First-principles data

## rhombohedral SnGe4SiN8 in R3m, rhombohedral
PBEsol results
reciprocal of the direction-averaged inverse hole effective mass: 0.810 mₑ
modulus of rigidity (Hill average): 147.0 GPa
aggregate Young's modulus Y (VRH): 363.4 GPa
second-order elastic constant C11: 469.7 GPa
second-order elastic constant C12: 133.4 GPa

## KYF4 in R-3m
LDA (VWN) results
remark: doubtful
reciprocal of the direction-averaged inverse hole effective mass: 4.101 mₑ

## tetragonal BaZnPF in P4/nmm, tetragonal
PBE results
reciprocal of the direction-averaged inverse hole effective mass: 0.484 mₑ
modulus of rigidity (Hill average): 30.07 GPa
aggregate Young's modulus Y (VRH): 76.10 GPa
second-order elastic constant C11: 106.4 GPa
second-order elastic constant C12: 26.50 GPa

## rhombohedral CdCl2 in R-3m, rhombohedral
LDA results
remark: doubtful
reciprocal of the direction-averaged inverse hole effective mass: 1.275 mₑ

## CrO3 in Ama2, +1% uniaxial strain along [100]
optB88-vdW results
remark: doubtful
reciprocal of the direction-averaged inverse hole effective mass: 2.189 mₑ

## tetragonal BaPbZr2O6 in I-42m, tetragonal
PBEsol results
remark: doubtful
reciprocal of the direction-averaged inverse hole effective mass: 1.270 mₑ

## trigonal Se
PBEsol+D3 results
remark: doubtful: the gap is so narrow that the bands may be inverted
reciprocal of the direction-averaged inverse hole effective mass: 0.126 mₑ
observed: hole mass 1.4 m_e (trigonal, density-of-states)

## orthorhombic Al3TaO7 in C2221, orthorhombic
PBE results
remark: doubtful
reciprocal of the direction-averaged inverse hole effective mass: 1.885 mₑ

## WMo3Te8 in Pmm2
PBE results
remark: doubtful
reciprocal of the direction-averaged inverse hole effective mass: 1.438 mₑ

## Al2PAs in P3m1, +1.2% shear strain between [1-100] and [0001]
LDA results
reciprocal of the direction-averaged inverse hole effective mass: 0.333 mₑ
E_strain: 0.342 meV atom⁻¹
shear stress τ: 0.431 GPa

## trigonal YScIn2O6 in P-3m1, trigonal
PBEsol results
remark: doubtful
reciprocal of the direction-averaged inverse hole effective mass: 1.305 mₑ

## h-BN in P63/mmc, hexagonal, under an applied pressure of 3 GPa
r2SCAN+rVV10 results
remark: doubtful
reciprocal of the direction-averaged inverse hole effective mass: 0.922 mₑ